Relaxed structures from a DFT study of these cases:
- an O vacancy with added H and Cl near the interface of Si4O5N2 on Si(001)
- an O vacancy near the interface of Si4O5N2 on Si(001)

They can include metastable forms and reference structures, such as a clean host or a free molecule. Learned potentials proposed many of the starting structures, and made any amorphous part.

A periodic cell (ClH7N22O53Si154), relaxed in r2SCAN:
237
Lattice="11.5491 0 0 0 11.5491 0 -0.5436 -0.5228 28.8671" pbc="T T T"
O 10.919 7.308 0.137
O 0.406 11.349 0.322
O 3.314 11.332 0.357
Si 10.31 11.413 0.51
Si 9.305 3.837 0.578
O 5.144 6.028 0.611
Si 2.197 3.559 0.66
Si 4.569 7.539 0.68
Si 4.956 11.255 0.653
Si 5.19 3.28 0.835
Si 9.486 7.446 1
Si 2.269 7.599 1.039
Si 1.853 11.356 1.145
Si 9.565 1.786 1.823
O 5.539 8.068 1.88
Si 5.472 5.233 2.048
Si 1.795 5.529 2.031
Si 9.56 9.576 1.971
Si 5.487 1.463 2.158
Si 9.392 5.517 2.23
Si 1.84 1.834 2.25
Si 5.536 9.664 2.312
Si 1.824 9.432 2.409
Si 7.587 1.725 3.278
Si 11.353 1.861 3.426
Si 7.398 5.607 3.418
Si 11.409 5.56 3.438
Si 7.623 9.654 3.404
Si 3.65 5.563 3.517
Si 11.339 9.462 3.534
Si 3.697 1.729 3.651
Si 3.694 9.578 3.77
Si 7.499 3.658 4.745
Si 7.5 7.609 4.713
Si 7.583 -0.061 4.835
Si 11.356 7.5 4.822
Si 11.359 11.456 4.806
Si 3.696 3.693 4.93
Si 11.377 3.707 4.872
Si 3.698 7.515 4.886
Si 3.643 -0.089 5.083
Si 9.407 7.534 6.144
Si 9.471 -0.096 6.218
Si 5.643 3.683 6.226
Si 9.414 3.71 6.175
Si 1.734 7.538 6.197
Si 5.641 7.558 6.193
Si 1.663 -0.103 6.279
Si 5.663 -0.109 6.251
Si 1.742 3.691 6.251
Si 1.704 9.477 7.547
Si 9.441 9.477 7.52
Si 1.718 1.797 7.636
Si 5.628 1.791 7.62
Si 9.447 1.812 7.592
Si 1.741 5.636 7.59
Si 5.646 5.633 7.566
Si 9.417 5.637 7.553
Si 5.616 9.481 7.564
Si 3.674 1.776 8.944
Si 3.693 5.644 8.928
Si 11.351 5.647 8.938
Si 3.644 9.498 8.879
Si 7.537 9.479 8.922
Si 11.352 9.488 8.915
Si 7.536 1.8 8.978
Si 11.356 1.8 8.982
Si 7.531 5.638 8.961
Si -0.184 -0.154 10.314
Si 3.651 -0.161 10.282
Si 7.522 -0.153 10.298
Si -0.182 3.723 10.316
Si 3.681 3.703 10.291
Si 7.525 3.727 10.334
Si -0.182 7.596 10.293
Si 3.652 7.603 10.271
Si 7.525 7.571 10.306
Si 5.571 -0.164 11.633
Si 5.57 7.648 11.631
Si 1.754 -0.168 11.687
Si 9.437 -0.149 11.667
Si 1.758 3.692 11.66
Si 5.584 3.726 11.678
Si 9.455 3.71 11.677
Si 1.74 7.575 11.675
Si 9.458 7.604 11.655
Si 5.496 5.725 12.945
Si 5.58 1.742 12.983
Si 1.738 1.767 13.044
Si 9.423 1.768 13.026
Si 1.741 5.615 13.007
Si 9.522 5.666 12.964
Si 1.792 9.477 13.099
Si 5.624 9.533 13.087
Si 9.415 9.507 13.063
Si 7.508 5.82 14.095
Si -0.213 1.717 14.396
Si 7.479 1.736 14.367
Si 3.692 1.805 14.378
Si -0.144 5.541 14.412
Si 3.612 5.724 14.423
Si -0.199 9.435 14.379
Si 3.741 9.468 14.501
Si 7.536 9.633 14.521
Si 7.287 3.865 15.273
Si 3.656 3.752 15.735
Si -0.094 7.502 15.712
Si 7.496 7.585 15.654
Si -0.236 -0.217 15.773
Si 3.755 -0.084 15.779
Si 11.217 3.582 15.819
Si 7.626 0.005 16.04
Si 3.659 7.568 15.967
Si 9.008 3.846 16.739
Si 5.619 4.468 16.834
Si 9.458 7.103 16.835
Si 1.743 -0.259 16.976
H 1.75 1.701 16.964
Si 1.72 3.255 16.981
Si 5.717 6.839 16.989
H 1.733 9.55 17.005
Si 5.598 0.022 17.28
Si 1.663 7.945 17.279
N 9.176 5.426 17.376
Si 9.662 -0.102 17.486
O 8.283 2.754 17.787
O 5.456 10.167 18.152
N 5.633 1.383 18.423
O 6.052 3.985 18.374
O 9.511 10.13 18.429
O 10.19 1.066 18.536
O 6.205 6.987 18.549
N 9.791 7.53 18.504
Si 6.89 2.614 18.631
O 1.977 3.616 18.552
Si 9.566 5.886 18.957
O 3.442 8.718 19.192
Si 1.833 -0.113 19.34
Si 4.46 9.945 19.441
N 3.561 -0.11 19.543
O 10.86 5.066 19.468
Si 9.407 8.872 19.465
Si 4.527 1.306 19.793
N 1.021 1.409 19.893
Si 7.07 7.057 19.924
Si 1.929 8.312 19.851
Si 10.837 1.265 20.032
Si 1.893 2.945 20.047
N 7.802 8.633 20.023
N 1.155 9.971 20.006
O 7.397 2.307 20.125
N 8.353 5.861 20.139
O 1.115 6.832 20.128
N 3.454 2.471 20.6
Si 0.303 5.525 20.681
O 5.402 9.682 20.729
O 7.551 -0.326 20.792
O 10.375 8.992 20.805
O 10.574 -0.056 20.904
O 10.136 2.444 20.9
O 1.235 4.172 20.942
H 6.073 6.895 20.983
Si 6.995 9.721 21.051
Si 7.045 1.156 21.239
Si -0.091 10.168 21.185
N 5.363 1.124 21.336
Si 8.964 5.608 21.732
Cl 2.676 8.216 21.83
N 10.711 5.849 21.982
H 2.918 0.439 22.095
Si 3.875 1.549 22.088
O 8.618 4.113 22.244
Si 9.253 2.63 22.273
O 7.992 1.612 22.465
O 8.066 6.661 22.58
O 7.269 9.248 22.591
O 0.523 10.408 22.678
Si 7.207 7.803 23.331
O 5.624 7.413 23.416
O 10.185 2.4 23.561
O 3.955 2.001 23.651
H 1.61 5.41 23.652
Si 10.953 6.196 23.669
O 10.733 7.796 23.968
Si 1.021 10.866 24.174
H 7.066 4.382 24.335
N 0.854 5.531 24.317
O 2.529 -0.098 24.398
O 9.678 5.555 24.469
O 3.234 8.056 24.468
O 0.077 0.53 24.672
Si 4.718 7.495 24.754
Si 3.587 1.017 24.936
Si 10.502 1.645 24.949
N 7.832 7.747 24.93
N 0.879 9.448 25.127
N 7.123 4.939 25.177
Si 8.393 6.082 25.315
Si 10.887 8.742 25.284
O 4.613 6.001 25.411
O 9.787 9.914 25.427
O 4.924 0.262 25.453
O 9.212 0.916 25.609
Si 2.185 8.49 25.633
N 5.386 8.616 25.871
O 11.004 2.768 25.983
Si 1.341 5.558 25.981
N 7.28 10.548 26.048
O 3.035 1.945 26.143
Si 7.069 8.827 26.058
Si 5.752 5.123 26.188
Si 8.91 11.011 26.249
O 1.836 7.063 26.33
O 2.472 4.466 26.395
O 10.867 7.863 26.638
Si 5.945 -0.085 26.682
O 2.948 9.399 26.723
N 5.104 3.655 26.807
N 8.86 6.131 26.947
Si 3.402 3.286 27.015
N -0.009 5.234 26.996
Si 4.454 9.111 27.21
O 6.51 1.292 27.329
Si -0.398 3.598 27.348
O 6.296 6.017 27.442
Si 10.45 6.494 27.402
O 7.477 8.37 27.571
O 9.245 11.003 27.843
Si 6.082 2.743 27.947
N 5.111 10.545 27.916
Si 7.631 6.78 27.958
O 0.718 2.824 28.214
O 9.886 3.581 28.322
O 4.39 7.899 28.261
O 7.426 3.448 28.506
H 1.191 7.337 28.562
N 3.189 2.988 28.736

A periodic cell (ClH7N22O53Si154, charge +1, net moment 1 μB), relaxed in r2SCAN:
237
Lattice="11.5491 0 0 0 11.5491 0 -0.5436 -0.5228 28.8671" pbc="T T T"
O 10.917 7.301 0.174
O 0.396 11.34 0.326
O 3.31 11.332 0.373
Si 10.299 11.416 0.499
Si 2.185 3.54 0.639
Si 9.295 3.835 0.598
O 5.137 6.007 0.618
Si 4.569 7.521 0.683
Si 4.954 11.253 0.653
Si 5.186 3.261 0.836
Si 9.476 7.44 1.016
Si 2.267 7.578 1.038
Si 1.843 11.345 1.143
Si 9.556 1.779 1.831
O 5.546 8.056 1.876
Si 1.785 5.508 2.032
Si 9.544 9.575 1.969
Si 5.464 5.215 2.055
Si 5.487 1.451 2.17
Si 1.825 1.828 2.25
Si 9.374 5.513 2.25
Si 5.531 9.648 2.317
Si 1.812 9.409 2.404
Si 7.585 1.713 3.283
Si 11.345 1.853 3.426
Si 11.4 5.545 3.438
Si 7.383 5.594 3.43
Si 7.615 9.646 3.406
Si 3.638 5.538 3.515
Si 11.327 9.455 3.522
Si 3.687 1.716 3.643
Si 3.678 9.557 3.761
Si 7.492 7.602 4.714
Si 7.58 -0.074 4.836
Si 7.494 3.643 4.75
Si 11.353 7.491 4.817
Si 11.358 11.44 4.8
Si 3.691 3.674 4.935
Si 11.371 3.696 4.877
Si 3.692 7.495 4.884
Si 3.636 11.438 5.071
Si 9.402 7.525 6.136
Si 9.472 -0.112 6.205
Si 1.738 3.674 6.249
Si 5.64 3.662 6.226
Si 9.409 3.693 6.175
Si 1.729 7.528 6.19
Si 5.635 7.548 6.189
Si 5.654 11.421 6.233
Si 1.659 11.43 6.267
Si 9.415 5.625 7.542
Si 1.708 9.465 7.542
Si 9.443 9.468 7.51
Si 1.72 1.775 7.626
Si 5.622 1.76 7.606
Si 9.452 1.786 7.58
Si 1.739 5.623 7.582
Si 5.64 5.62 7.556
Si 5.611 9.473 7.556
Si 3.675 1.749 8.931
Si 7.536 1.748 8.949
Si 3.693 5.631 8.917
Si 7.529 5.628 8.947
Si 11.348 5.633 8.924
Si 3.646 9.489 8.875
Si 7.536 9.48 8.904
Si 11.352 9.478 8.903
Si 11.358 1.774 8.966
Si -0.177 -0.17 10.308
Si 3.656 -0.174 10.286
Si 7.525 -0.175 10.316
Si -0.178 3.699 10.287
Si 3.679 3.679 10.261
Si 7.521 3.678 10.267
Si -0.175 7.582 10.272
Si 3.657 7.591 10.255
Si 7.528 7.578 10.276
Si 9.435 3.648 11.609
Si 1.761 3.665 11.631
Si 5.601 3.681 11.619
Si 9.459 7.605 11.624
Si 5.582 7.657 11.606
Si 1.756 -0.177 11.685
Si 5.567 -0.175 11.656
Si 9.455 -0.169 11.678
Si 1.745 7.557 11.655
Si 9.481 5.616 12.838
Si 5.548 5.69 12.834
Si 5.567 1.75 12.994
Si 1.732 1.758 13.039
Si 9.441 1.757 13.029
Si 1.755 5.588 12.964
Si 1.799 9.457 13.078
Si 5.609 9.515 13.111
Si 9.448 9.484 13.078
Si 7.521 5.79 14.046
Si -0.219 5.45 14.253
Si 3.71 5.663 14.291
Si -0.199 1.701 14.424
Si 7.486 1.733 14.359
Si 3.668 1.8 14.395
Si -0.151 9.406 14.408
Si 3.703 9.454 14.528
Si 7.55 9.628 14.513
Si 7.328 3.863 15.268
Si -0.108 7.36 15.563
Si 7.532 7.562 15.605
Si 3.637 3.776 15.706
Si -0.198 -0.24 15.797
Si 3.706 -0.089 15.791
Si -0.277 3.603 15.81
Si 3.736 7.456 15.86
Si 7.625 0.005 16.032
Si 9.058 3.868 16.743
Si 5.627 4.44 16.791
Si 9.495 7.097 16.798
Si 1.727 6.727 16.877
Si 5.772 6.794 16.949
Si 1.723 0.172 17.025
H 1.699 1.671 17.02
Si 1.721 4.29 17.003
Si 5.57 0.009 17.249
N 9.254 5.439 17.406
Si 9.672 -0.041 17.474
O 8.301 2.765 17.767
O 5.346 10.129 18.085
H 1.499 7.317 18.205
O 6.046 3.958 18.337
N 5.644 1.355 18.407
N 9.802 7.624 18.446
O 10.232 1.132 18.509
O 2.001 3.7 18.516
O 6.25 6.957 18.514
O 9.464 10.227 18.451
Si 6.901 2.598 18.598
Si 9.666 5.986 18.955
O 3.273 8.76 19.264
Si 1.811 -0.021 19.37
O 11.07 5.354 19.45
Si 9.379 8.939 19.437
Si 4.392 9.958 19.403
N 3.543 -0.08 19.555
Si 4.531 1.329 19.776
N 1.023 1.525 19.939
Si 7.112 7.047 19.892
Si 10.843 1.379 20.016
Si 1.927 3.059 20.011
N 7.785 8.644 19.996
O 7.405 2.296 20.095
N 8.454 5.907 20.134
N 1.129 10.08 20.136
Si 2.029 8.582 20.338
O 1.254 7.115 20.462
N 3.479 2.529 20.564
O 5.375 9.663 20.652
O 7.523 -0.331 20.803
Si 0.411 5.7 20.765
O 10.313 9.093 20.803
O 10.527 0.074 20.907
O 10.132 2.569 20.866
O 1.342 4.333 20.937
H 6.116 6.838 20.945
Si 6.958 9.716 21.025
Si 7.042 1.166 21.226
Si -0.195 10.286 21.234
N 5.358 1.149 21.327
Si 9.002 5.648 21.744
N 10.752 5.891 22.019
H 2.881 0.522 22.071
Si 3.873 1.602 22.065
Cl 2.918 8.731 22.129
Si 9.256 2.673 22.256
O 8.63 4.161 22.262
O 8.003 1.644 22.435
O 8.077 6.693 22.569
O 7.196 9.236 22.571
O 0.378 10.464 22.75
Si 7.186 7.801 23.331
O 5.611 7.376 23.444
O 10.198 2.401 23.536
O 3.962 2.02 23.643
H 1.39 4.902 23.725
Si 10.972 6.19 23.715
O 10.788 7.778 24.05
Si 0.986 10.906 24.218
N 0.871 5.512 24.344
O 2.511 -0.075 24.375
H 7.077 4.38 24.357
O 9.665 5.557 24.466
O 3.231 8.006 24.552
O 0.083 0.582 24.761
Si 4.723 7.462 24.796
Si 3.581 1.03 24.918
N 7.829 7.751 24.929
Si 10.472 1.679 24.953
N 7.132 4.936 25.2
N 0.884 9.48 25.166
Si 8.395 6.088 25.326
Si 10.896 8.763 25.339
O 9.787 9.932 25.428
O 4.905 0.261 25.456
O 4.617 5.976 25.456
O 9.178 0.932 25.586
Si 2.174 8.5 25.676
N 5.39 8.606 25.887
O 10.922 2.827 25.986
Si 1.344 5.562 26.009
N 7.272 10.547 26.046
O 3.027 1.957 26.126
Si 7.072 8.826 26.064
Si 5.767 5.106 26.216
Si 8.897 11.028 26.239
O 2.478 4.476 26.424
O 1.77 7.083 26.357
Si 5.934 -0.09 26.677
O 10.849 7.917 26.713
N 5.109 3.64 26.823
O 2.948 9.401 26.761
Si 3.405 3.281 27.016
N -0.006 5.254 27.033
N 8.87 6.145 26.957
Si 4.46 9.101 27.225
O 6.508 1.278 27.331
Si -0.417 3.621 27.362
Si 10.454 6.515 27.434
O 6.307 6.002 27.472
O 7.479 8.371 27.578
O 9.241 11.031 27.834
N 5.113 10.539 27.924
Si 6.085 2.725 27.954
Si 7.637 6.784 27.968
O 0.717 2.817 28.184
O 4.391 7.881 28.266
O 9.903 3.605 28.382
O 7.432 3.428 28.507
H 1.191 7.317 28.564
N 3.186 2.964 28.738

A periodic cell (ClH7N22O53Si154, charge +1, net moment 1 μB), relaxed in r2SCAN:
237
Lattice="11.5491 0 0 0 11.5491 0 -0.5436 -0.5228 28.8671" pbc="T T T"
O 10.924 7.292 0.173
O 0.403 11.337 0.329
O 3.317 11.334 0.376
Si 10.306 11.413 0.499
Si 2.191 3.536 0.634
Si 9.302 3.83 0.599
O 5.139 6.008 0.621
Si 4.572 7.521 0.69
Si 4.96 11.25 0.658
Si 5.193 3.26 0.837
Si 9.483 7.436 1.015
Si 2.269 7.589 1.036
Si 1.849 11.347 1.146
Si 9.558 1.776 1.832
O 5.536 8.054 1.895
Si 1.785 5.513 2.02
Si 9.547 9.573 1.969
Si 5.466 5.215 2.056
Si 5.489 1.451 2.173
Si 9.377 5.511 2.249
Si 1.827 1.831 2.251
Si 5.529 9.649 2.326
Si 1.816 9.415 2.412
Si 7.586 1.718 3.284
Si 11.346 1.856 3.425
Si 7.385 5.601 3.427
Si 11.403 5.552 3.431
Si 7.617 9.651 3.409
Si 3.634 5.546 3.509
Si 11.327 9.464 3.528
Si 3.687 1.72 3.644
Si 3.679 9.568 3.773
Si 7.492 3.652 4.746
Si 7.491 7.606 4.714
Si 7.577 -0.066 4.838
Si 11.351 7.495 4.817
Si 11.353 11.45 4.807
Si 3.683 3.684 4.927
Si 11.371 3.705 4.869
Si 3.689 7.499 4.885
Si 3.633 11.45 5.081
Si 9.399 7.531 6.137
Si 5.654 -0.109 6.243
Si 9.464 -0.096 6.213
Si 1.733 3.686 6.244
Si 5.631 3.679 6.213
Si 9.41 3.708 6.165
Si 1.725 7.536 6.192
Si 5.631 7.554 6.189
Si 1.654 -0.104 6.275
Si 9.41 5.63 7.543
Si 1.701 9.475 7.542
Si 9.435 9.476 7.508
Si 1.711 1.796 7.629
Si 5.613 1.793 7.604
Si 9.444 1.815 7.579
Si 1.732 5.63 7.582
Si 5.633 5.625 7.555
Si 5.606 9.482 7.553
Si 3.668 1.78 8.931
Si 7.525 1.81 8.946
Si 3.684 5.642 8.917
Si 7.521 5.625 8.944
Si 11.341 5.643 8.925
Si 3.64 9.503 8.871
Si 7.529 9.484 8.903
Si 11.342 9.492 8.9
Si 11.348 1.804 8.967
Si 3.647 -0.151 10.269
Si -0.189 -0.147 10.295
Si 7.51 -0.13 10.259
Si -0.189 3.721 10.306
Si 3.671 3.702 10.281
Si 7.514 3.714 10.324
Si -0.189 7.594 10.267
Si 3.644 7.602 10.25
Si 7.514 7.566 10.266
Si 5.576 -0.139 11.608
Si 9.416 -0.121 11.625
Si 1.75 3.692 11.65
Si 1.729 7.583 11.649
Si 5.57 7.646 11.598
Si 9.44 7.6 11.613
Si 1.747 -0.153 11.665
Si 5.573 3.714 11.672
Si 9.447 3.693 11.667
Si 5.493 5.725 12.911
Si 9.512 5.663 12.922
Si 5.555 1.742 13.002
Si 1.729 1.771 13.037
Si 9.433 1.759 13.038
Si 1.736 5.625 12.976
Si 5.639 9.545 13.026
Si 9.367 9.525 12.979
Si 1.781 9.489 13.058
Si 7.506 5.819 14.068
Si -0.264 9.49 14.271
Si -0.195 1.708 14.425
Si 7.473 1.744 14.367
Si 3.655 1.789 14.409
Si -0.159 5.539 14.366
Si 3.617 5.726 14.383
Si 3.769 9.505 14.422
Si 7.529 9.638 14.488
Si 7.302 3.881 15.271
Si -0.138 7.559 15.553
Si 7.512 7.587 15.623
Si 3.636 3.775 15.711
Si -0.204 -0.256 15.78
Si 3.657 -0.127 15.803
Si 11.238 3.607 15.808
Si 3.729 7.607 15.86
Si 7.598 -0.001 16.02
Si 9.032 3.88 16.74
Si 5.608 4.461 16.809
Si 9.488 7.139 16.809
Si 1.688 8.271 16.864
H 1.776 1.764 16.98
Si 1.731 3.261 16.991
Si 5.743 6.83 16.967
Si 1.707 10.729 17.005
Si 5.545 -0.017 17.249
N 9.256 5.459 17.379
Si 9.655 -0.079 17.454
O 8.282 2.782 17.769
O 5.372 10.101 18.101
H 1.407 7.627 18.167
O 6.024 3.954 18.347
N 5.628 1.341 18.402
O 9.477 10.192 18.445
O 10.191 1.101 18.49
O 6.242 6.958 18.527
N 9.824 7.607 18.467
Si 6.881 2.592 18.598
O 1.985 3.686 18.556
Si 9.668 5.964 18.945
Si 1.813 -0.148 19.314
O 3.334 8.694 19.31
O 11.042 5.278 19.445
Si 4.42 9.921 19.421
N 3.543 -0.127 19.528
Si 9.392 8.918 19.454
Si 4.523 1.284 19.776
N 1.033 1.422 19.83
Si 7.115 7.033 19.9
Si 10.849 1.309 19.978
Si 1.916 2.972 20.024
N 7.794 8.627 20.003
O 7.397 2.281 20.088
N 8.452 5.887 20.124
N 1.162 9.987 20.175
Si 2.044 8.476 20.329
O 1.28 6.998 20.393
N 3.463 2.462 20.585
Si 0.407 5.616 20.744
O 5.389 9.655 20.686
O 7.545 -0.35 20.797
O 10.321 9.052 20.824
O 10.56 0.011 20.884
O 10.167 2.501 20.852
O 1.302 4.226 20.952
H 6.123 6.824 20.956
Si 6.978 9.7 21.037
Si 7.051 1.144 21.217
N 5.366 1.105 21.32
Si -0.165 10.229 21.251
Si 9.014 5.622 21.732
N 10.764 5.865 22.009
H 2.914 0.437 22.085
Si 3.882 1.539 22.073
Cl 2.883 8.551 22.145
Si 9.284 2.636 22.237
O 8.661 4.125 22.233
O 8.02 1.62 22.421
O 8.085 6.659 22.57
O 7.229 9.217 22.579
O 0.392 10.443 22.768
Si 7.206 7.779 23.333
O 10.22 2.37 23.523
O 5.626 7.37 23.45
O 3.969 1.982 23.642
H 1.435 4.931 23.717
Si 10.983 6.174 23.704
O 10.797 7.764 24.039
Si 0.999 10.885 24.235
N 0.881 5.5 24.344
O 2.525 -0.104 24.394
H 7.083 4.366 24.354
O 9.68 5.541 24.463
O 3.251 8.006 24.575
O 0.101 0.565 24.775
Si 4.741 7.455 24.805
Si 3.594 1.006 24.929
Si 10.486 1.661 24.95
N 7.846 7.733 24.931
N 7.144 4.919 25.198
N 0.894 9.459 25.18
Si 8.41 6.068 25.326
Si 10.904 8.742 25.334
O 9.798 9.914 25.427
O 4.921 0.243 25.464
O 4.631 5.965 25.457
O 9.188 0.916 25.577
Si 2.187 8.487 25.696
N 5.409 8.596 25.896
O 10.922 2.816 25.982
Si 1.354 5.547 26.009
N 7.287 10.534 26.05
O 3.041 1.941 26.131
Si 7.091 8.813 26.065
Si 5.779 5.094 26.216
Si 8.911 11.015 26.237
O 2.488 4.46 26.416
O 1.786 7.065 26.368
Si 5.951 -0.103 26.685
O 10.856 7.893 26.705
N 5.12 3.628 26.822
O 2.961 9.387 26.781
Si 3.415 3.269 27.015
N 0.005 5.237 27.034
N 8.88 6.12 26.959
Si 4.477 9.093 27.233
O 6.522 1.268 27.337
Si -0.409 3.605 27.36
Si 10.463 6.496 27.434
O 6.318 5.989 27.472
O 7.502 8.357 27.577
O 9.255 11.027 27.832
N 5.128 10.531 27.933
Si 6.095 2.716 27.955
Si 7.649 6.768 27.967
O 0.729 2.8 28.176
O 4.418 7.875 28.277
O 9.917 3.591 28.388
O 7.442 3.424 28.504
H 1.189 7.342 28.566
N 3.195 2.961 28.737

A periodic cell (ClH7N22O53Si154), relaxed in r2SCAN:
237
Lattice="11.5491 0 0 0 11.5491 0 -0.5436 -0.5228 28.8671" pbc="T T T"
O 10.909 7.304 0.166
O 0.392 11.343 0.303
O 3.304 11.332 0.348
Si 10.297 11.416 0.495
Si 2.179 3.545 0.639
Si 9.29 3.836 0.596
O 5.129 6.011 0.605
Si 4.558 7.524 0.676
Si 4.944 11.251 0.65
Si 5.18 3.266 0.837
Si 9.47 7.445 1.016
Si 2.259 7.583 1.034
Si 1.839 11.348 1.13
Si 9.553 1.779 1.82
O 5.536 8.056 1.868
Si 5.456 5.22 2.045
Si 1.778 5.511 2.018
Si 9.543 9.58 1.961
Si 5.476 1.45 2.157
Si 1.822 1.826 2.233
Si 9.367 5.514 2.242
Si 5.523 9.652 2.301
Si 1.809 9.421 2.39
Si 7.576 1.716 3.272
Si 11.342 1.853 3.417
Si 7.374 5.6 3.422
Si 11.394 5.55 3.431
Si 7.609 9.648 3.392
Si 3.631 5.548 3.508
Si 11.326 9.453 3.516
Si 3.679 1.72 3.636
Si 3.676 9.563 3.75
Si 7.486 3.645 4.738
Si 7.485 7.605 4.704
Si 7.571 -0.072 4.822
Si 11.344 7.493 4.809
Si 11.352 11.444 4.785
Si 3.684 3.679 4.92
Si 11.366 3.697 4.863
Si 3.683 7.504 4.872
Si 3.626 11.445 5.058
Si 9.395 7.526 6.13
Si 9.466 -0.112 6.192
Si 1.732 3.677 6.239
Si 5.632 3.666 6.216
Si 9.403 3.695 6.164
Si 1.722 7.529 6.183
Si 5.626 7.551 6.18
Si 5.645 11.423 6.222
Si 1.653 11.431 6.257
Si 5.637 5.623 7.547
Si 9.406 5.627 7.535
Si 1.696 9.468 7.531
Si 5.603 9.476 7.546
Si 9.434 9.471 7.502
Si 1.711 1.776 7.614
Si 5.615 1.762 7.594
Si 9.444 1.787 7.568
Si 1.732 5.625 7.574
Si 3.668 1.751 8.92
Si 7.528 1.751 8.94
Si 3.686 5.632 8.909
Si 7.522 5.628 8.942
Si 11.341 5.632 8.917
Si 3.636 9.492 8.865
Si 7.528 9.482 8.897
Si 11.345 9.479 8.896
Si 11.351 1.777 8.957
Si 3.65 7.594 10.247
Si -0.187 -0.168 10.302
Si 3.647 -0.173 10.277
Si 7.516 -0.173 10.31
Si -0.188 3.699 10.282
Si 3.674 3.679 10.255
Si 7.515 3.678 10.263
Si -0.184 7.584 10.267
Si 7.522 7.581 10.271
Si 5.557 -0.172 11.648
Si 9.428 3.65 11.605
Si 1.755 3.666 11.623
Si 5.594 3.683 11.613
Si 1.737 7.557 11.647
Si 9.452 7.605 11.62
Si 5.574 7.659 11.598
Si 1.749 -0.175 11.676
Si 9.446 -0.167 11.674
Si 9.474 5.617 12.835
Si 5.545 5.692 12.83
Si 1.724 1.759 13.034
Si 5.559 1.75 12.989
Si 9.432 1.76 13.027
Si 1.748 5.588 12.959
Si 1.79 9.459 13.071
Si 5.601 9.518 13.105
Si 9.44 9.485 13.075
Si 7.514 5.792 14.041
Si -0.225 5.452 14.247
Si 3.706 5.665 14.283
Si -0.206 1.704 14.417
Si 7.476 1.736 14.353
Si 3.661 1.803 14.388
Si -0.158 9.407 14.4
Si 3.695 9.455 14.52
Si 7.543 9.629 14.507
Si 7.322 3.866 15.266
Si -0.115 7.362 15.558
Si 7.526 7.563 15.602
Si 3.63 3.779 15.702
Si -0.206 -0.239 15.792
Si 3.699 -0.087 15.784
Si -0.285 3.605 15.808
Si 3.729 7.457 15.853
Si 7.617 0.007 16.026
Si 9.052 3.871 16.735
Si 5.618 4.443 16.784
Si 9.488 7.101 16.79
Si 1.722 6.726 16.869
Si 5.765 6.795 16.942
Si 1.716 0.176 17.016
H 1.695 1.674 17.021
Si 1.713 4.292 16.995
Si 5.564 0.012 17.238
N 9.247 5.443 17.403
Si 9.664 -0.038 17.465
O 8.295 2.771 17.767
O 5.341 10.133 18.082
H 1.497 7.311 18.2
O 6.036 3.962 18.336
N 5.638 1.358 18.402
N 9.798 7.628 18.442
O 9.459 10.233 18.449
O 10.226 1.134 18.504
O 1.994 3.705 18.513
O 6.24 6.959 18.511
Si 6.893 2.603 18.591
Si 9.661 5.99 18.947
O 3.268 8.762 19.261
Si 1.804 -0.018 19.358
O 11.062 5.354 19.448
Si 9.373 8.943 19.429
Si 4.386 9.962 19.396
N 3.536 -0.077 19.552
Si 4.525 1.331 19.768
N 1.016 1.528 19.936
Si 7.106 7.05 19.884
Si 10.836 1.381 20.009
Si 1.92 3.062 20.004
N 7.779 8.647 19.99
O 7.394 2.302 20.091
N 8.448 5.911 20.128
N 1.123 10.083 20.13
Si 2.021 8.584 20.33
O 1.247 7.117 20.458
N 3.472 2.531 20.559
O 5.367 9.666 20.648
O 7.515 -0.328 20.799
Si 0.404 5.702 20.761
O 10.306 9.097 20.799
O 10.52 0.078 20.903
O 10.125 2.57 20.861
O 1.336 4.335 20.935
H 6.112 6.844 20.94
Si 6.951 9.718 21.018
Si 7.033 1.17 21.219
Si -0.201 10.289 21.227
N 5.35 1.149 21.322
Si 8.996 5.651 21.737
N 10.745 5.893 22.014
H 2.872 0.524 22.067
Si 3.864 1.603 22.058
Cl 2.907 8.731 22.123
Si 9.249 2.676 22.251
O 8.623 4.164 22.256
O 7.995 1.647 22.429
O 8.07 6.696 22.562
O 7.19 9.239 22.564
O 0.373 10.469 22.743
Si 7.179 7.804 23.325
O 5.604 7.378 23.436
O 10.19 2.403 23.53
O 3.953 2.024 23.634
H 1.379 4.903 23.718
Si 10.963 6.193 23.71
O 10.78 7.782 24.043
Si 0.98 10.91 24.212
H 7.067 4.388 24.347
N 0.862 5.513 24.338
O 2.504 -0.07 24.368
O 9.656 5.562 24.458
O 3.225 8.007 24.542
O 0.077 0.586 24.753
Si 4.718 7.464 24.791
Si 3.575 1.035 24.914
N 7.822 7.756 24.921
Si 10.465 1.682 24.951
N 7.125 4.94 25.192
N 0.878 9.482 25.156
Si 8.387 6.093 25.322
Si 10.889 8.766 25.333
O 4.9 0.264 25.445
O 4.612 5.977 25.448
O 9.78 9.935 25.42
O 9.171 0.933 25.579
Si 2.169 8.502 25.667
N 5.383 8.609 25.878
O 10.916 2.83 25.98
Si 1.337 5.562 26.004
N 7.264 10.55 26.035
O 3.022 1.963 26.119
Si 7.064 8.83 26.057
Si 5.761 5.108 26.213
Si 8.889 11.03 26.237
O 1.764 7.084 26.345
O 2.472 4.477 26.411
Si 5.925 -0.088 26.672
O 10.845 7.917 26.704
O 2.944 9.405 26.747
N 5.104 3.643 26.817
N 8.864 6.149 26.95
Si 3.399 3.284 27.017
N -0.013 5.256 27.025
Si 4.453 9.104 27.22
O 6.499 1.283 27.321
Si -0.421 3.623 27.361
Si 10.448 6.517 27.43
O 6.304 6.007 27.463
O 7.473 8.375 27.569
O 9.231 11.031 27.827
N 5.107 10.54 27.915
Si 6.077 2.728 27.955
Si 7.633 6.788 27.967
O 0.716 2.82 28.175
O 4.382 7.879 28.252
O 9.895 3.609 28.374
O 7.43 3.429 28.495
H 1.186 7.32 28.556
N 3.181 2.97 28.731
